[r2SCAN+rVV10] CsAuAl2Br8 (R-3, no. 148): d_NN(Al–Br) = 2.31 Å, d_NN(Au–Br) = 2.86 Å, d_NN(Cs–Br) = 3.82 Å